Computed values

formula, symmetry, case, method, remark, result
orthorhombic Pt5Mn, #65, +2% biaxial strain in the (010) plane, r²SCAN, -, magnetization M 0.86 Bohr magnetons per atom
alpha-HgS, -, -0.8% biaxial strain in the (11-20) plane, r2SCAN+D3(BJ), -, minimum optical phonon frequency ω_min at the Γ point (imaginary modes negative) 36.86 1/cm
hexagonal ordered Na0.5Li0.5O, #194, -, r²SCAN, -, calculated band-gap energy 2.27 eV
AgBGeO4, I-4, -, GGA-PBEsol, without LO-TO splitting, ω_max(Γ) 921 1/cm